Formula, Space group, System, Theory, Molecular adsorption energy of CH4 with the functional used [eV]
MnVO4, C2/c, (011) surface, r2SCAN, -0.24